Calculated properties

Q: What does TASK on r2SCAN geometries give for 3C-SiC:Sn (F-43m, [Sn] = 1.5×10²¹ cm⁻³, 3.12% of C sites) (periodic array of neutral dopants, at the undoped r2SCAN lattice, no spin-orbit coupling) (remark: not checked against measurements; the valence band edge is ill-defined)?
A: The calculated mean energy of the second-lowest impurity band in the gap (above the valence band edge) is 0.91 eV, the calculated bottom of the second-lowest impurity band in the gap (above the valence band edge) is 0.77 eV, the calculated top of the second-lowest impurity band in the gap (above the valence band edge) is 1.11 eV, the filling of the second-lowest impurity band in the gap is 100 %, the share on Sn of the second-lowest impurity band in the gap is 32 % and the share on Sn's neighbors of the second-lowest impurity band in the gap is 19 %.

Task: estimate the TASK on r2SCAN geometries result for hexagonal ZnO (P63mc) with Se substituting for 6.25% of the O atoms (2.6×10²¹ cm⁻³) (periodic array of neutral dopants, at the undoped r2SCAN lattice, no spin-orbit coupling) (remark: not checked against measurements; the valence band edge is ill-defined).
Answer: calculated mean energy of the second-lowest impurity band in the gap (above the valence band edge) 0.32 eV, calculated bottom of the second-lowest impurity band in the gap (above the valence band edge) -0.070 eV, calculated top of the second-lowest impurity band in the gap (above the valence band edge) 0.64 eV, filling of the second-lowest impurity band in the gap 100 %, share on Se of the second-lowest impurity band in the gap 30 % and share on Se's neighbors of the second-lowest impurity band in the gap 26 %

Q: What does HSE06 on r2SCAN geometries give for 3C-SiC (F-43m) with Sn on 3.7% of the C sites (1.8×10²¹ cm⁻³) (periodic array of neutral dopants, at the undoped r2SCAN lattice, no spin-orbit coupling) (remark: not checked against measurements; the valence band edge is ill-defined)?
A: The calculated mean energy of the second-lowest impurity band in the gap (above the valence band edge) is 1.22 eV, the calculated bottom of the second-lowest impurity band in the gap (above the valence band edge) is 0.79 eV, the calculated top of the second-lowest impurity band in the gap (above the valence band edge) is 1.54 eV, the filling of the second-lowest impurity band in the gap is 100 %, the share on Sn of the second-lowest impurity band in the gap is 33 % and the share on Sn's neighbors of the second-lowest impurity band in the gap is 21 %.